First-principles data

With r2SCAN ΔSCF on r2SCAN+rVV10 geometries, we obtain for a Mo atom (bonded to O and 4 Cl, and to 2 Co of the surface) of intact adsorbed MoOCl4 on bare (0001)-oriented cobalt surface (at a coverage of 1.19/nm²) (remark: not checked against measurements; at best metastable, as a reacted form is lower; about the mean of a spin-split line; less sure for a transition metal in a compound) an initial-state part of the Mo 3d5/2 shift (relative to Mo bonded to O and 4 Cl in gaseous MoOCl4, after adding the adsorbate-free surface's work function) of -2.83 eV.